Computed values

Calculations on the gas-phase insertion VOCl3 + SiCl2 → VO(SiCl3)Cl2 with transition-state theory with Eckart tunneling on PW6B95-D3(BJ)//ωB97X-D3(BJ) (remark: the same calculation in ωB97M-V missed its lab check on rates; part of the path wasn't followed, so the barrier may be higher; overstated, as the saddle lies below the reactants; may be far slower at low pressure) yield a log10 rate constant (cm3 molecule-1 s-1, 100 °C, high-P limit) of -14.0, a log10 rate constant (cm3 molecule-1 s-1, 200 °C, high-P limit) of -14.2, a log10 rate constant (cm3 molecule-1 s-1, 300 °C, high-P limit) of -14.2 and a log10 rate constant (cm3 molecule-1 s-1, 400 °C, high-P limit) of -14.3.
With transition-state theory with Eckart tunneling on r2SCAN-D4//ωB97X-D3(BJ), we obtain for the gas-phase oxidative addition Rh(MeCp) + CH3OH → RhH(CH3O)(MeCp) (remark: the same calculation in ωB97M-V missed its lab check on rates; needs a change of spin, so may be far slower; another path, which needs no crossing of spins, may set the rate; may be far slower at low pressure) a decadic logarithm of the infinite-pressure rate coefficient in cm³ s⁻¹ molecule⁻¹ for the singlet route at 100 °C of -9.8, a decadic logarithm of the infinite-pressure rate coefficient in cm³ s⁻¹ molecule⁻¹ for the singlet route at 200 °C of -10.8, a decadic logarithm of the infinite-pressure rate coefficient in cm³ s⁻¹ molecule⁻¹ for the singlet route at 300 °C of -11.6 and a decadic logarithm of the infinite-pressure rate coefficient in cm³ s⁻¹ molecule⁻¹ for the singlet route at 400 °C of -12.1.
With transition-state theory with Eckart tunneling on PBE0-D3(BJ)//ωB97X-D3(BJ), we obtain for the gas-phase abstraction MoCp2Cl2 + CH3 → MoCp2Cl + CH3Cl (remark: not checked against measurements) a log10 rate constant (cm3 molecule-1 s-1, 100 °C, high-P limit) of -17.8, a log10 rate constant (cm3 molecule-1 s-1, 200 °C, high-P limit) of -16.9, a log10 rate constant (cm3 molecule-1 s-1, 300 °C, high-P limit) of -16.3 and a log10 rate constant (cm3 molecule-1 s-1, 400 °C, high-P limit) of -15.8.
Calculations on the gas-phase ligand exchange MoBr4 + SiH3N(CH3)2 → Mo(N(CH3)2)Br3 + SiH3Br with transition-state theory with Eckart tunneling on ωB97M-V//ωB97X-D3(BJ) (remark: not checked against measurements; a lower saddle may exist; overstated, as the saddle lies below the reactants) yield a log10 rate constant (cm3 molecule-1 s-1, 100 °C, high-P limit) of -16.0, a log10 rate constant (cm3 molecule-1 s-1, 200 °C, high-P limit) of -15.9, a log10 rate constant (cm3 molecule-1 s-1, 300 °C, high-P limit) of -15.7 and a log10 rate constant (cm3 molecule-1 s-1, 400 °C, high-P limit) of -15.6.
Calculations on the gas-phase metathesis SiH(CH3)2(N(CH3)2) + Al(CH3)3 → Si(CH3)3(N(CH3)2) + AlH(CH3)2 with transition-state theory with Eckart tunneling on PBE0-D3(BJ)//ωB97X-D3(BJ) (remark: not checked against measurements) yield a log10 rate constant (cm3 molecule-1 s-1, 100 °C, high-P limit) of -26.4, a log10 rate constant (cm3 molecule-1 s-1, 200 °C, high-P limit) of -24.4, a log10 rate constant (cm3 molecule-1 s-1, 300 °C, high-P limit) of -23.1 and a log10 rate constant (cm3 molecule-1 s-1, 400 °C, high-P limit) of -22.2.
Calculations on the gas-phase oxidative addition RhCp(CO) + H2S → RhHCp(SH)(CO) with transition-state theory with Eckart tunneling on PBE0-D3(BJ)//ωB97X-D3(BJ) (remark: the same calculation in ωB97M-V missed its lab check on rates; in ωB97M-V at 300 °C it's limited by collisions, so only an upper bound; overstated, as the saddle lies below the reactants; may be far slower at low pressure) yield a log10 rate constant (cm3 molecule-1 s-1, 100 °C, high-P limit) of -9.4, a log10 rate constant (cm3 molecule-1 s-1, 200 °C, high-P limit) of -9.3, a log10 rate constant (cm3 molecule-1 s-1, 300 °C, high-P limit) of -9.3 and a log10 rate constant (cm3 molecule-1 s-1, 400 °C, high-P limit) of -9.3.
With transition-state theory with Eckart tunneling on PBE0-D3(BJ)//ωB97X-D3(BJ), we obtain for the gas-phase silylation Cu(hfac)(cod) + SiH4 → Cu(SiH3)(cod) + Hhfac (Hhfac: hexafluoroacetylacetone (enol), cod: 1,5-cyclooctadiene, hfac: hexafluoroacetylacetonate) (remark: not checked against measurements) a log10 rate constant (cm3 molecule-1 s-1, 100 °C, high-P limit) of -28.3, a log10 rate constant (cm3 molecule-1 s-1, 200 °C, high-P limit) of -25.1, a log10 rate constant (cm3 molecule-1 s-1, 300 °C, high-P limit) of -23.0 and a log10 rate constant (cm3 molecule-1 s-1, 400 °C, high-P limit) of -21.5.
With transition-state theory with Eckart tunneling on ωB97M-V//ωB97X-D3(BJ), we obtain for the gas-phase protolysis Pt(acac)2 + (CH3)2NNH2 → Pt(CH3N(CH3)NH)(acac) + Hacac (Hacac: acetylacetone (enol), acac: acetylacetonate) (remark: this method missed its lab check on rates; part of the path wasn't followed, so the barrier may be higher) a log10 rate constant (cm3 molecule-1 s-1, 100 °C, high-P limit) of -28.0, a log10 rate constant (cm3 molecule-1 s-1, 200 °C, high-P limit) of -25.3, a log10 rate constant (cm3 molecule-1 s-1, 300 °C, high-P limit) of -23.5 and a log10 rate constant (cm3 molecule-1 s-1, 400 °C, high-P limit) of -22.3.
Calculations on the protonolysis reaction WBr5(g) + HI(g) → WBr4I(g) + HBr(g) with transition-state theory with Eckart tunneling on PW6B95-D3(BJ)//ωB97X-D3(BJ) (remark: the same calculation in ωB97M-V missed its lab check on rates; strong spin-orbit coupling is left out) yield a log10 rate constant (cm3 molecule-1 s-1, 100 °C, high-P limit) of -15.3, a log10 rate constant (cm3 molecule-1 s-1, 200 °C, high-P limit) of -15.0, a log10 rate constant (cm3 molecule-1 s-1, 300 °C, high-P limit) of -14.8 and a log10 rate constant (cm3 molecule-1 s-1, 400 °C, high-P limit) of -14.6.
Calculations on the gas-phase reaction MoH2Cp2 + Si(OCH3)(OSiH3)3 → MoH2(CH3O)Cp + Si(OSiH3)3(cyclo[CHCHCHCHCH]) (second reactant: a molecular model of a methoxy group; surface modeled: silica) with transition-state theory with Eckart tunneling on ωB97M-V//ωB97X-D3(BJ) (remark: not checked against measurements) yield a log10 rate constant (cm3 molecule-1 s-1, 100 °C, high-P limit) of -47.6, a log10 rate constant (cm3 molecule-1 s-1, 200 °C, high-P limit) of -41.3, a log10 rate constant (cm3 molecule-1 s-1, 300 °C, high-P limit) of -37.1 and a log10 rate constant (cm3 molecule-1 s-1, 400 °C, high-P limit) of -34.1.
With transition-state theory with Eckart tunneling on PBE0-D3(BJ)//ωB97X-D3(BJ), we obtain for the gas-phase protolysis Si(CH3)3(N(CH3)2) + CH3C(O)OH → Si(CH3)2(N(CH3)2)(OC(CH3)(O)) + CH4 (remark: the same calculation in ωB97M-V missed its lab check on rates) a log10 rate constant (cm3 molecule-1 s-1, 100 °C, high-P limit) of -36.5, a log10 rate constant (cm3 molecule-1 s-1, 200 °C, high-P limit) of -32.3, a log10 rate constant (cm3 molecule-1 s-1, 300 °C, high-P limit) of -29.5 and a log10 rate constant (cm3 molecule-1 s-1, 400 °C, high-P limit) of -27.4.
With transition-state theory with Eckart tunneling on CCSD(T)//ωB97X-D3(BJ), we obtain for the protonolysis reaction SiH2Cl2(g) + PH3(g) → PH2SiHCl2(g) + H2(g) (remark: the same calculation in ωB97M-V missed its lab check on rates) a log10 rate constant (cm3 molecule-1 s-1, 100 °C, high-P limit) of -46.0, a log10 rate constant (cm3 molecule-1 s-1, 200 °C, high-P limit) of -39.4, a log10 rate constant (cm3 molecule-1 s-1, 300 °C, high-P limit) of -34.9 and a log10 rate constant (cm3 molecule-1 s-1, 400 °C, high-P limit) of -31.6.